DFT results

r²SCAN run on InGaZnO4 with an amorphous structure, Ga atom (neighbours O at 1.86, 1.87, 1.99 and 2.02 Å; H at 1.65 Å; nearest metal Zn at 2.93 Å; 1.65 Å from the defect) at an O vacancy holding one H (charge -1; as H on metal; the missing O was bonded to 3 In and 1 Ga; nearest metals Ga at 2.0 Å, Ga at 2.2 Å, In at 2.3 Å, In at 2.3 Å and In at 2.9 Å) (remark: not checked against measurements; a learned potential made the glass; metals trap two of the electrons, and in HSE06 such forms are almost never as stable as charge +1; includes a lasting rearrangement of the glass; without the cell's charged background, about 0.2 eV higher per unit of positive charge; with the core hole its sign may differ) finished: initial-state Ga 1s core-level shift (CLS) from the mean Ga binding energy in the defect-free film = -0.14 eV, defect-induced initial-state shift in the Ga 1s binding energy of the same atom = 0.17 eV